formula & theory & remark & segregation energy referenced to the solute's lowest-energy site in bulk Rh (negative values favor segregation) [eV] \\
\hline
Ag diffusion along the Σ5 (210)[001] symmetric tilt grain boundary in fcc Rh & PBEsol & the same calculation in r2SCAN missed its lab check & -0.79 \\